Within ωB97M-V//ωB97X-D3(BJ), gaseous Mo(N(CH3)2)I3 is found to have a multiplicity of the most stable spin state of 3.
gaseous PtF4I2 was studied in ωB97M-V//ωB97X-D3(BJ), where its multiplicity of the most stable spin state equals 3.
gaseous Pt(OH)(dmap)⁻ (anion of: (1-dimethylamino-2-propoxo)(hydroxo)platinum) was studied in ωB97M-V//ωB97X-D3(BJ), where its ground state multiplicity M equals 2.
Within ωB97M-V//ωB97X-D3(BJ), gaseous Ir(SiHCl2)Cl2 is found to have a multiplicity of the most stable spin state of 3.